NiPd3Sn6 (P21/c) was studied in r2SCAN, where its 3d-projected electron count per Ni site in the occupied bands equals 8.9, its centre of gravity of the occupied Ni 3d states with respect to the Fermi energy equals -2.15 eV, its 4d-projected electron count per Pd site in the occupied bands equals 9.3, its centre of gravity of the occupied Pd 4d states with respect to the Fermi energy equals -3.53 eV, its 5s-projected electron count per Sn site in the occupied bands equals 1.5 and its centre of gravity of the occupied Sn 5s states with respect to the Fermi energy equals -7.24 eV. Within r2SCAN, tetragonal Ni₉Si₄B₂ (I-42m, no. 121) is found to have a 3d-projected electron count per Ni site in the occupied bands of 8.9, a centre of gravity of the occupied Ni 3d states with respect to the Fermi energy of -2.72 eV, a 3p-projected electron count per Si site in the occupied bands of 3.0, a centre of gravity of the occupied Si 3p states with respect to the Fermi energy of -4.96 eV, a 2p-projected electron count per B site in the occupied bands of 2.7 and a centre of gravity of the occupied B 2p states with respect to the Fermi energy of -5.61 eV.